Calculated properties

Task: estimate the DFT (LDA) result for the (0001) surface of Ba3IrC3N3 (P63/m) (11.4 Å film) (remark: doubtful: it includes the strain energy of another functional's geometry).
Answer: specific surface energy 0.7 J m⁻²

Q: What does N12 give for tetragonal RbMnSe2 (100) (I-4m2) (3.9 Å film) (remark: doubtful: it includes the strain energy of another functional's geometry)?
A: The specific surface energy is 0.3 J m⁻².

Task: estimate the HISS result for the (11-20) surface of Sc3Zr (P-6m2) (4.9 Å film) (remark: doubtful: it includes the strain energy of another functional's geometry).
Answer: specific surface energy 1.4 J m⁻²

Q: What does DFT (PBEsol) give for hexagonal Pd3Cu (0001) (P6_3/mmc) (6.7 Å film)?
A: The specific surface energy is 1.6 J m⁻².

Q: What does PET-MAD-S 1.6 (machine-learned potential) give for tetragonal Cu2CdSiS4 (100) (I-42m) (5.4 Å film)?
A: The specific surface energy is 0.8 J m⁻².

Task: estimate the DFT (PBEsol) result for monoclinic Cu2SiTe3 (010) (Cc) (18.7 Å film).
Answer: specific surface energy 0.4 J m⁻²

Q: What does r2SCAN+rVV10 give for orthorhombic Mn2HfWO8 (010) (Cmmm) (3.5 Å film) (remark: not the ground state)?
A: The specific surface energy is 0.7 J m⁻².

Task: estimate the DFT (PBEsol) result for tetragonal MgCd4O5 (110) (I4/mmm) (9.3 Å film).
Answer: specific surface energy 0.6 J m⁻²

Task: estimate the DFT (PBEsol) result for cubic Mn2FeGa (110) (F-43m) (8.0 Å film) (remark: doubtful: the cells may be in different spin or electronic states, so their differences needn't come from the stated change).
Answer: specific surface energy 2.3 J m⁻²

Task: estimate the DFT (r2SCAN) result for orthorhombic BaZnO2 (100) (Pna2_1) (12.6 Å film).
Answer: specific surface energy 0.5 J m⁻²

Task: estimate the DFT (r2SCAN) result for the (11-20) surface of AgAlS2 (R-3m) (12.3 Å film).
Answer: specific surface energy 0.5 J m⁻²

Task: estimate the TM result for the (100) surface of CoPdP (P4/nmm) (8.9 Å film) (remark: doubtful: it includes the strain energy of another functional's geometry).
Answer: specific surface energy 2.1 J m⁻²

Task: estimate the DFT (PBEsol) result for monoclinic AuAgSn2 (001) (P2_1/m) (21.1 Å film).
Answer: specific surface energy 0.5 J m⁻²

Q: What does DFT (PBEsol) give for the (110) surface of YRhGe (Pnma) (7.2 Å film) (remark: doubtful: this method may have relaxed the cell to another structure than the given one)?
A: The specific surface energy is 1.9 J m⁻².

Task: estimate the DFT (r2SCAN) result for orthorhombic Y2CuTe (100) (Cmcm) (8.1 Å film).
Answer: specific surface energy 1.0 J m⁻²

Task: estimate the hybrid DFT (HSE06) result for tetragonal ScCoC2 (100) (P4/nmm) (15.0 Å film) (remark: doubtful: it includes the strain energy of another functional's geometry).
Answer: specific surface energy 2.3 J m⁻²

Q: What does vdW-DF-C09 give for orthorhombic Pt5Ag (010) (Cmmm) (11.8 Å film) (remark: doubtful: it includes the strain energy of another functional's geometry)?
A: The specific surface energy is 2.6 J m⁻².

Task: estimate the DFT (PBEsol) result for monoclinic V5Pd (010) (C2/m) (9.1 Å film).
Answer: specific surface energy 2.9 J m⁻²

Measurements on Nb (Im-3m) find a mean surface energy of 2.1 J/m² (high temperature, printed temperature unit doubtful).
Task: estimate the DFT (PBEsol) result for the (10-10) surface of Nb (P63/mmc) (9.4 Å film).
Answer: specific surface energy 2.3 J m⁻²

Q: What does MACE-MPA-0 (machine-learned potential) give for tetragonal RuPtNi2 (100) (I-4m2) (5.4 Å film)?
A: The specific surface energy is 2.2 J m⁻².

Q: What does DFT (PBEsol) give for MoSi2-type Au2Al (101) (I4/mmm) (9.3 Å film)?
A: The specific surface energy is 1.4 J m⁻².

Task: estimate the DFT (r2SCAN) result for the (110) surface of MgPtPdGe (F-43m) (8.8 Å film).
Answer: specific surface energy 0.8 J m⁻²

Task: estimate the PET-OMat-S (machine-learned potential) result for the (110) surface of Pt3Au (P4/mmm) (3.9 Å film).
Answer: specific surface energy 1.6 J m⁻²

Task: estimate the DFT (r2SCAN) result for trigonal YbAl2Si2 (11-20) (P-3m1) (16.5 Å film).
Answer: specific surface energy 1.1 J m⁻²